When ZnAl2Se3Te in P1 is calculated with PET-OMAD-S (machine-learned potential), the formation energy is -0.69 eV per atom.
When rhombohedral Nb3TiC3 in R3m, No. 160 is calculated with MACE-MPA-0 (machine-learned potential) (remark: doubtful: the cell is unstable against strain in DFT), the bulk elastic modulus is 204 GPa.
When orthorhombic CdPd2Ca2 in Immm, No. 71 is calculated with r²SCAN+D3(BJ)-ATM, the atomic volume is 22.3 Å³/atom.
When monoclinic Y2Ba2O5 in C2/m, No. 12 is calculated with r2SCAN (remark: without LO-TO splitting), the ω_max(Γ) is 511 cm^-1.